Computed values

1. Ir4SnBi12 in Im-3, No. 204: r2SCAN+rVV10 density of states at the Fermi energy including spin-orbit interaction 0.31 per eV per atom